Simulation summary

According to HSE06, ZnGa7 intermetallic [#225] has a ΔEf of 0.06 eV per atom.

At the LAK level, lead hafnium tin oxide (Pb2HfSnO6) [#146] (remark: doubtful: it includes the strain energy of another functional's geometry) shows a ΔEf of -2.30 eV per atom.

According to r2SCAN, titanium gallium silicide (TiGaSi) [#63] has a ΔEf of -0.52 eV per atom.

At the vdW-DF-cx level, HCdOF [#62] (remark: doubtful: it includes the strain energy of another functional's geometry) shows a ΔEf of -1.52 eV per atom.

At the LDA level, Sr3OTe2 [#164] shows a ΔEf of -1.99 eV per atom.

At the PET-MAD-S 1.6 (machine-learned potential) level, MgSiPAs [#24] shows a ΔEf of -0.46 eV per atom.

At the r2SCAN level, MgZr2Rh3 [P4/mmm] shows a ΔEf of -0.82 eV per atom.

According to LDA, chalcopyrite magnesium silicon phosphide has a ΔEf of -0.43 eV per atom.